Simulation summary

compound & case & functional & remark & solute binding energy relative to a substitutional site in bulk Al$_{3}$Sc, negative if bound [eV] \\
\hline
Mn substituting for Al at the Σ5 (210)[001] symmetric tilt grain boundary in L12 Al3Sc & substituting on the most open Al site, one solute atom per 1.12 nm² & r2SCAN & not checked against measurements & -0.58 \\